CaCu4In8 (C2/m), neutral In vacancy (site 1 of 4), 26-atom cell, from the pure elements
functional: hybrid DFT (HSE06)
remark: doubtful: it includes the strain energy of another functional's geometry
formation enthalpy: 0.27 eV

Zr4Ag (No. 139), neutral C_i defect, zirconium-rich, 25 atoms/cell
functional: DFT (PBEsol)
formation enthalpy: -1.30 eV

Cs4FeO3 (No. 2), neutral O_i defect, 32-atom supercell, elemental reference states
functional: DFT (PBEsol)
formation enthalpy: -2.92 eV

SrCa2Ga2 (No. 127), neutral V_Sr defect, 30-atom supercell, elemental reference states
functional: PET-MAD-S 1.6 (machine-learned potential)
formation enthalpy: 1.28 eV

Pt8Ag (No. 139), neutral B_i defect, platinum-rich, 27 atoms/cell
functional: vdW-DF3-opt2
remark: doubtful: it includes the strain energy of another functional's geometry
formation enthalpy: -0.36 eV

SnZnSeTe (No. 8), neutral V_Te defect, 36-atom supercell, elemental reference states
functional: rVV10
formation enthalpy: 1.18 eV

α-Gd2NCl3, neutral V_Cl defect (4-fold site), 24-atom supercell, elemental reference states
functional: SevenNet-l3i5 (machine-learned potential)
formation enthalpy: 3.12 eV

Zr2V3W (No. 166), neutral Zr_V defect, 24-atom supercell, elemental reference states
functional: r2SCAN+D3(BJ)-ATM+SOC
remark: doubtful: it includes the strain energy of another functional's geometry
formation enthalpy: 0.79 eV